DFT results

Pt₉Fe₂Mn in P4/mmm, #123 / PBEsol (remark: not the ground state) / S-wave velocity of the polycrystalline material 2.330 km s⁻¹ / ΘD (elastic) 319.4 K
Ga₂Sc₃In₂N₇ in I4mm, #107 / MACE-MPA-0 (machine-learned potential) / average volume per atom 11.6 A^3/atom
LaCrO₃ (lanthanum chromite) in R3̄c, #167 / LDA / calculated smallest direct gap 1.147 eV [measured: LaCrO3 (Pnma): band gap = 3.21 eV (powder)]
Pd₃IrGe₂Si₂ in P4mm, #99 / PBEsol / E_f -0.52 eV atom⁻¹
TlPdY in P6̄2m, #189 / TM / density of states N(E) averaged over approximately EF ± 0.2 eV 0.690 states/eV per atom
ZnCu₂AgSc₄ in R3̄m, #166 / LDA / average volume per atom 16.8 A^3/atom
Zn₃HgS₃Te in R3m, #160 / PET-MAD-S 1.6 (machine-learned potential) / average volume per atom 23.0 A^3/atom
Zn₄P₂BrCl in I4̄, #82 / HSE06 / calculated smallest direct gap 2.969 eV
Nb4W2Si3Ge in Cm / PET-MAD-S 1.6 (machine-learned potential) / modulus of rigidity (Hill average) 108.7 GPa / VRH Young's modulus 274.8 GPa / largest normal-mode wavenumber at the simulation cell's Brillouin-zone center 437.8 cm-1 / energy relative to the ordered Amm2 structure 0.404 meV/atom / Poisson's ratio (Voigt–Reuss–Hill average) 0.264 / longitudinal sound velocity vl (polycrystalline) 5.926 km s⁻¹
Sr2ZrTiO6 in Fm-3m / vdW-DF3-opt2 / average volume per atom 13.1 A^3/atom
Pb₄S₂SeTe in R3̄m, #166, R3̄m chemical order, 40% hetero-pairs / vdW-DF2 / calculated energy gap 0.68 eV
Sn₂FeMgO₆ in R3, #146 / MS0 (remark: doubtful: it includes the strain energy of another functional's geometry) / E_f -1.88 eV atom⁻¹